Simulation summary

Calculations on the recoil ejection of F from the surface of fluorinated monoclinic HfO2(-111), with 18.3 F per nm² (kick 25° from the outward normal at a random open azimuth to the F atom, which has 1 F-Hf bond to the surface and is outermost, 1.31 nm² cell at 0 K) with HSE06 on r2SCAN geometries (remark: not checked against measurements) yield a frozen-atom removal energy (to take neutral F far away with every atom frozen) of 6.90 eV. Calculations on the recoil ejection of Cl from the surface of α-quartz SiO$_{2}$(0001) with 9.7 nm⁻² of geminal silanols and 4.2 nm⁻² of added HCl (kick along the outward normal to the Cl atom, which has no covalent bonds to the surface and lies 1.03 Å below the highest atom, 1.44 nm² cell at 0 K) with DFT-r2SCAN (remark: not checked against measurements; it's an ion on the surface but leaves neutral, so this includes moving an electron) yield a frozen-atom removal energy (to take neutral Cl far away with every atom frozen) of 5.62 eV. Calculations on the recoil ejection of H from the surface of Si(110), with one H on each top Si atom, then modified (added H: 4.8 per nm²) (kick along the outward normal to the H atom, which has 1 H-Si bond to the surface and is outermost, 1.25 nm² cell at 0 K) with PBEsol on r2SCAN geometries (remark: the same calculation in r2SCAN missed its lab check on differences between elements' cohesive energies) yield a frozen-atom removal energy (to take neutral H far away with every atom frozen) of 3.84 eV. Calculations on the recoil ejection of MoO from the surface of monolayer of MoS2, then modified (S replaced by 2 O: 8.6 per nm²) (outward-normal kick to the whole MoO group incl. shared ligands, 3 Mo-S, 3 Mo-O and 1 O-Mo bonds to the surface, Mo 3.35 Å below the highest atom, 1.40 nm² cell, 0 K) with DFT-r2SCAN (remark: not checked against measurements) yield a frozen-atom removal energy (to take neutral MoO far away with every atom frozen) of 13.06 eV. Calculations on the recoil ejection of Al from the surface of initially bare Al(111), then modified (added O: 1.2 per nm²) (kick along the outward normal to the Al atom, which has 9 Al-Al and 1 Al-O bonds to the surface and lies 0.76 Å below the highest atom, 0.83 nm² cell at 0 K) with r2SCAN+rVV10 on r2SCAN geometries (remark: the same calculation in r2SCAN missed its lab check on differences between elements' cohesive energies) yield a frozen-atom removal energy (to take neutral Al far away with every atom frozen) of 5.11 eV. With r2SCAN+rVV10 on r2SCAN geometries, we obtain for the recoil ejection of MoF from the surface of initially bare Mo(100), then modified (added F: 2.5 per nm²) (kick along the outward normal to the group MoF as a whole with ligands that it shared with its neighbours, which has 9 Mo-Mo and 1 F-Mo bonds to the surface and whose Mo lies 1.67 Å below the highest atom, 0.79 nm² cell at 0 K) (remark: the same calculation in r2SCAN missed its lab check on differences between elements' cohesive energies) a frozen-atom removal energy (to take neutral MoF far away with every atom frozen) of 7.84 eV. Calculations on the recoil ejection of MgF4 from the surface of (100) surface of MgO, initially bare, where 11.4 O per nm² are each replaced by 2 F (outward normal recoil on the MgF$_{4}$ moiety as a whole, bridging ligands shared with neighbours included, surface coordination 1 Mg-F/7 F-Mg, Mg 0.45 Å down from the highest atom, 1.41 nm² surface cell, 0 K) with r2SCAN+rVV10 on r2SCAN geometries (remark: not checked against measurements; may be of another electronic state than r2SCAN's) yield a frozen-atom removal energy (to take neutral MgF4 far away with every atom frozen) of 18.91 eV. Calculations on the recoil ejection of ZnF from the surface of rearranged form of fluorinated wurtzite ZnO(10-10), with F (kick along the outward normal to the group ZnF as a whole with ligands that it shared with its neighbours, which has 3 Zn-F, 1 Zn-O and 1 F-Zn bonds to the surface and whose Zn lies 1.34 Å below the highest atom, 1.34 nm² cell at 0 K) with DFT-r2SCAN (remark: not checked against measurements) yield a frozen-atom removal energy (to take neutral ZnF far away with every atom frozen) of 7.90 eV.